DFT results

| Crystal | Space group | Theory | Theoretical self-trapped electron level above the VBM (any SOC correction included in the gap) [eV] |
|---|---|---|---|
| KTaMoO6 | Pnma | derived from HSE06, and from the study of self-trapping (r²SCAN, with the carrier's self-interaction removed), with any spin-orbit correction | 1.92 |